Calculated properties

* B2Rh (space group Pmmn, orthorhombic): RPA@r²SCAN energy of formation 0.0 eV per atom
* NiSbTe (space group Pmn21, orthorhombic): DFT-PBEsol energy of formation -0.3 eV per atom
* RuRhAu2 (space group I-4m2): DFT-HSE06 energy of formation 0.4 eV per atom
* HgRb2Se (space group Fm-3m, cubic): vdW-DF2 energy of formation -1.0 eV per atom